Calculated properties

According to r²SCAN+rVV10, triclinic LiLa$_3$Y$_3$Al$_3$Se$_{14}$ (P1) has a bulk modulus of 58 GPa.

At the r²SCAN+rVV10 level, rhombohedral ordered CdSe$_{0.25}$S$_{0.75}$ (R3m) shows a bulk modulus of 60 GPa.

At the DFT-r2SCAN level, cubic K$_8$Al$_2$O$_7$ (Pa$\bar{3}$) shows a bulk modulus of 45 GPa.

According to DFT-r2SCAN, rhombohedral Sc$_3$HfTiN$_5$ (R3m) has a bulk modulus of 238 GPa.

According to r²SCAN+rVV10, rhombohedral Li$_2$Sr$_5$Ca$_{10}$Si$_4$S$_{18}$ (R$\bar{3}$m) has a bulk modulus of 59 GPa.

According to r²SCAN+rVV10, orthorhombic lithium indium ditelluride (Pna2$_1$) has a bulk modulus of 27 GPa.

According to DFT-r2SCAN, monoclinic YBi$_7$Au$_8$O$_{24}$ (Pm) has a bulk modulus of 93 GPa.

According to DFT-r2SCAN, tetragonal W$_5$Pd$_4$Se (P4/mmm) has a bulk modulus of 232 GPa.